Simulation summary

Formula, Space group, Method, Result
monoclinic magnesium ultraphosphate, P2_1/c, r2SCAN meta-GGA, effective mass of electrons along the crystallographic b axis 0.52 m₀; electron effective mass along a direction 7° from [001] 0.56 m₀; electron mass in a direction 7° away from the perpendicular to the b–c plane 0.64 m₀
triclinic AuGaSb, P-1, r2SCAN meta-GGA, zz component of the Ga electric-field-gradient tensor in its principal axis system -10.3 ×10²¹ V/m²; Ga-site field-gradient asymmetry parameter 0.73; Ga NQCC (absolute value) 42.5 MHz; highest NQR transition frequency for Ga 23.1 MHz; zz component of the Sb electric-field-gradient tensor in its principal axis system -8.12 ×10²¹ V/m²; Sb-site field-gradient asymmetry parameter 0.87
Gd2GeO5, C2/c, r2SCAN meta-GGA, energy separation to the next valence band of the same spin 0.10 eV
Ba2CuNpS5, Cmc21, r2SCAN+rVV10, mean Bader charge on barium atoms 1.47 e; mean Bader charge on copper atoms 0.54 e; mean Bader charge on neptunium atoms 1.99 e; mean Bader charge on sulfur atoms -1.10 e